crystal & system & functional & average binding energy of the Li atoms [eV atom⁻¹] & average voltage for full Li extraction [V] & volume expansion on Li insertion, relative to the empty host [%] \\
\hline
olivine lithium manganese(II) phosphate & element: Li & r²SCAN & 3.34 & 3.34 & 8.8 \\